First-principles data

When Zr_Si at the 30° Shockley partial in Si (Fd-3m, no. 227) (Burgers vector 1/6⟨112⟩, line along ⟨110⟩, glide plane (111), core structure: glide set, with its core atoms paired along the line, one defect per 15.4 Å of line) is calculated with r²SCAN (remark: this method missed its lab check), the segregation energy to the dislocation for charge state 0, sign chosen so that positive means attraction is 1.14 eV.
When Zn interstitial at the Al-core 30° Shockley partial dislocation in AlP (F-43m, no. 216) (Burgers vector 1/6⟨112⟩, line along ⟨110⟩, glide plane (111), core structure: glide set, with its core atoms paired along the line, one defect per 15.5 Å of line) is calculated with dielectric-dependent r2SCAN hybrid on r2SCAN geometries (remark: the same calculation in r2SCAN missed its lab check in Si; includes the potential of a charged line, which depends on the cell), the segregation energy to the dislocation for charge state +2, sign chosen so that positive means attraction is 1.15 eV.
When Ge on B's site at the As core of the 90° Shockley partial in BAs (F-43m) (Burgers vector 1/6⟨112⟩, line along ⟨110⟩, glide plane (111), core structure: glide set, with the double-period reconstruction, one defect per 13.5 Å of line) is calculated with HSE06 on r2SCAN geometries (remark: the same calculation in r2SCAN missed its lab check in Si; the core shifts or is rebuilt, so it depends on the defects' spacing; includes the potential of a charged line, which depends on the cell), the defect–dislocation binding energy (>0 attractive), Fermi level 46% up the band gap, core charge -1, bulk charge +1 is 1.46 eV and the segregation energy to the dislocation for charge state +1, sign chosen so that positive means attraction is 0.69 eV.
We ran HSE06 on r2SCAN geometries on Sc on Ga's site at the threading mixed (a+c) dislocation in GaN (P63mc) (Burgers vector 1/3⟨11-23⟩, line along [0001], glide plane (1-100), lowest core structure found, one defect per 10.4 Å of line) (remark: the same calculation in r2SCAN missed its lab check in Si; may not be converged with the cell's size) and found that its segregation energy to the dislocation for charge state 0, sign chosen so that positive means attraction is 1.30 eV.
We ran RPBE on PBEsol geometries on In on Ta's site at the 1/2⟨111⟩ 71° mixed dislocation in Ta (Im-3m) (Burgers vector 1/2⟨111⟩, line along ⟨111⟩, glide plane (110), one defect per 8.5 Å of line) (remark: the same calculation in r2SCAN missed its lab check) and found that its defect–dislocation binding energy, positive for attraction is 0.15 eV.
We ran dielectric-dependent r2SCAN hybrid on r2SCAN geometries on Ga_P at the P core of the 90° Shockley partial dislocation in InP (F-43m, no. 216) (Burgers vector 1/6⟨112⟩, line along ⟨110⟩, glide plane (111), core structure: glide set, with the double-period reconstruction, one defect per 16.7 Å of line) (remark: the same calculation in r2SCAN missed its lab check in Si) and found that its segregation energy to the dislocation for charge state 0, sign chosen so that positive means attraction is 1.83 eV.
We ran HSE06 on r2SCAN geometries on Cu interstitial at the As-core 30° Shockley partial dislocation in AlAs (F-43m, no. 216) (Burgers vector 1/6⟨112⟩, line along ⟨110⟩, glide plane (111), core structure: glide set, with its core atoms paired along the line, one defect per 16.1 Å of line) (remark: the same calculation in r2SCAN missed its lab check in Si; includes the potential of a charged line, which depends on the cell) and found that its segregation energy to the dislocation with E_F at VBM + 0.68 eV, sign chosen so that positive means attraction is 0.30 eV and its segregation energy to the dislocation with E_F at VBM + 1.34 eV, sign chosen so that positive means attraction is 1.62 eV.
When Nb-site Rh impurity at the screw dislocation (b = 1/2⟨111⟩) in Nb (Im-3m, no. 229) (Burgers vector 1/2⟨111⟩, line along ⟨111⟩, one defect per 8.5 Å of line) is calculated with RPBE on PBEsol geometries (remark: the same calculation in r2SCAN missed its lab check in other metals; only the best place tried, as it's hardly bound or is repelled), the defect–dislocation binding energy, positive for attraction is -0.05 eV.
When Se on As's site at the Ga core of the 90° Shockley partial in GaAs (F-43m) (Burgers vector 1/6⟨112⟩, line along ⟨110⟩, glide plane (111), core structure: glide set, with the double-period reconstruction, one defect per 16.0 Å of line) is calculated with dielectric-dependent r2SCAN hybrid on r2SCAN geometries (remark: the same calculation in r2SCAN missed its lab check in Si; includes the potential of a charged line, which depends on the cell), the segregation energy to the dislocation for charge state +1, sign chosen so that positive means attraction is 0.57 eV.
We ran r²SCAN on 90° Shockley partial dislocation with an Na interstitial in Ge (Fd-3m, no. 227) (Burgers vector 1/6⟨112⟩, line along ⟨110⟩, glide plane (111), core structure: glide set, with the double-period reconstruction, one defect per 16.1 Å of line) (remark: this method missed its lab check in Si) and found that its segregation energy to the dislocation with E_F at VBM + 0.02 eV, sign chosen so that positive means attraction is 1.04 eV and its segregation energy to the dislocation with E_F at VBM + 0.24 eV, sign chosen so that positive means attraction is 1.04 eV.
When N interstitial at the C-core Lomer dislocation in SiC (F-43m, no. 216) (Burgers vector 1/2⟨110⟩, line along ⟨110⟩, glide plane (001), core structure: 5/7 ring, one defect per 12.3 Å of line) is calculated with HSE06 on r2SCAN geometries (remark: the same calculation in r2SCAN missed its lab check in Si; may be much too strong, as the cell's other dislocations add to the shear; the core shifts or is rebuilt, so it depends on the defects' spacing; the crystal between the cell's cores is strongly sheared), the segregation energy to the dislocation for charge state 0, sign chosen so that positive means attraction is 3.30 eV.
When 90° Shockley partial dislocation with an He interstitial in C (Fd-3m, no. 227) (Burgers vector 1/6⟨112⟩, line along ⟨110⟩, glide plane (111), core structure: glide set, with the double-period reconstruction, one defect per 10.1 Å of line) is calculated with r²SCAN (remark: this method missed its lab check in Si), the segregation energy to the dislocation for charge state 0, sign chosen so that positive means attraction is 2.78 eV.